hydroxylated wurtzite ZnO(0001), with 5.6 bridging OH per nm², reaction O-ZnEt* + H2O2 → O-Zn(OEt)* + H2O (oxidant's insertion; following O-H* + ZnEt2 → O-ZnEt* + C2H6; the grafted Zn is bonded to one O and one OH of the surface), 1.08 nm² cell by r2SCAN+rVV10 (remark: other bonds change too; the polar slab has an unscreened field) → zero-point vibrational contribution to the energy of reaction, from isolated reactants to isolated products 0.04 eV
Si0.5Ge0.5(100)-(2×1), with one Cl on each dimer atom, etch step (*Si)GeCl3 + H(g) → *Si• + GeHCl3(g) (H• breaking the last Ge-Si back bond, from the Ge side; once the site has reacted with 2 Cl2), at a site with one Ge that starts bonded to Cl at 2.18, Cl at 2.18, Cl at 2.20, Cl at 2.77 and Si at 2.53 Å, whose 2.53 Å bond breaks, 1.22 nm² cell by r2SCAN+rVV10 (remark: includes the strain of a crowded layer; may include the relief of strain in an etched pit; one random arrangement of the alloy; other bonds change too) → vibrational zero-point energy of the separated products relative to that of the separated reactants 0.20 eV
hydrogen-terminated silicon (110) with one Si-H bond per top-layer atom, etch step (*Si)Si(OH)3 + H2O(g) + H2O(g) → *SiH + H2O(g) + Si(OH)4(g) (H2O breaking the last Si-Si back bond, with a second H2O as the proton's relay; once the site has reacted with 2 H2O), simulation cell of 1.25 nm² by r2SCAN+rVV10 (remark: may include the relief of strain in an etched pit) → vibrational zero-point energy of the separated products relative to that of the separated reactants -0.01 eV